First-principles data

InBi (space group #176); r²SCAN+rVV10; mean atoms-in-molecules (AIM) basin volume for In: 26.8 Å^3; mean atoms-in-molecules (AIM) basin volume for Bi: 36.1 Å^3